Simulation summary

Formula, Symmetry, System, Functional, VBM depth below vacuum [eV]
(112̄0) K₂Na₂HgAs₂ surface, "R3̄m, No. 166", film 13.3 angstroms in thickness, MS0, 3.27
(100) Rb₂VCl₄Br₂ surface, "I4/mmm, No. 139", film 10.6 angstroms in thickness, HSE06, 7.46